{"formula": "barium zinc arsenide BaZn₂As₂", "sg": "P-3m1, #164", "case": "+2% biaxial strain parallel to (0001)", "xc": "TPSSh", "calculated Eg (direct) [eV]": 0.759, "median energy of optical transitions [eV]": 3.824}
{"formula": "barium silver silicide BaAg₂Si", "sg": "R3m, #160", "xc": "vdW-DF2", "density of states N(E) averaged over approximately EF ± 0.2 eV [states/eV per atom]": 0.590, "mean magnitude of the group velocity on the Fermi surface [10⁵ m/s]": 4.068}
{"formula": "barium calcium niobium sulfide Ba₂CaNbS₆", "sg": "C2/m, #12", "xc": "DFT-PBEsol", "formation energy per atom [eV/atom]": -1.5}
{"formula": "Y3GaSe4S2", "sg": "P1", "case": "+2.4% biaxial strain in the (001) plane", "xc": "PET-OMat-S (machine-learned potential)", "E_strain [meV/atom]": 7.875, "⟨σ∥⟩ (tension positive) [GPa]": 2.022}
{"formula": "Fe-Co-Pt compound Fe₄Co₃Pt", "sg": "I4/mmm, #139", "xc": "DFT-PBEsol", "density [g cm⁻³]": 10.62, "average nearest-neighbor distance [Å]": 2.444, "cell length a [Å]": 3.822, "c lattice constant [Å]": 12.74, "average Pt-site bond length (12 nearest neighbors) [Å]": 2.606}
{"formula": "ytterbium nickel arsenide YbNi₂As₂", "sg": "I4/mmm, #139", "xc": "DFT (LDA)", "density of states N(E) averaged over approximately EF ± 0.2 eV [states/eV per atom]": 0.496}
{"formula": "YMn3Ga9", "sg": "C2/m", "case": "+3% uniaxial strain along [001]", "xc": "DFT-PBEsol", "density of states N(E) averaged over approximately EF ± 0.4 eV [states/eV per atom]": 0.642, "spin polarization around the Fermi energy [%]": -12.22, "largest local spin magnetic moment μ_spin [μB]": 1.801, "E_strain [meV/atom]": 4.970, "applied uniaxial stress (σ > 0 for tension) [GPa]": 3.443}
{"formula": "ordered Mg₀.₂Zn₀.₈S₀.₄Se₀.₆", "sg": "R3m, #160", "xc": "GW (G0W0@r2SCAN)", "calculated Eg (direct) [eV]": 2.958}
{"formula": "Co-Ag-Cu compound Co₃AgCu₄", "sg": "Cm, #8", "case": "[100]–[010] shear strain: +2.25%", "xc": "DFT-r2SCAN", "average nearest-neighbor distance [Å]": 2.448, "shortest bond length from Co to its first coordination sphere [Å]": 2.348, "d_max from Co to its first coordination shell [Å]": 2.792}
{"formula": "ordered InAs₀.₅P₀.₅", "sg": "P4/mmm, #123", "case": "[001]–[110] shear strain: +0.75%", "xc": "BEEF-vdW", "remark": "doubtful", "mean magnitude of the group velocity on the Fermi surface [10⁵ m/s]": 6.064}
{"formula": "NbMoSiC3", "sg": "P3m1", "xc": "DFT-r2SCAN", "density [g cm⁻³]": 5.593, "average nearest-neighbor distance [Å]": 1.976, "cell length a [Å]": 3.319, "c lattice constant [Å]": 15.74, "average Nb-site bond length (4 nearest neighbors) [Å]": 2.083}
{"formula": "Hf-Pt-Sn compound Hf₆PtSn", "sg": "R-3, #148", "xc": "SOGGA11", "density of states N(E) averaged over approximately EF ± 0.4 eV [states/eV per atom]": 0.918}